Ir3Ni3Ge2Si2 (Cm)
functional: PET-OMat-S (machine-learned potential)
lowest zone-centre optic mode frequency (negative when imaginary): 51.67 cm-1

HfPd4In3 (R-3m)
functional: PET-OMAD-S (machine-learned potential)
remark: without LO-TO splitting
highest Γ-point phonon frequency: 155 cm-1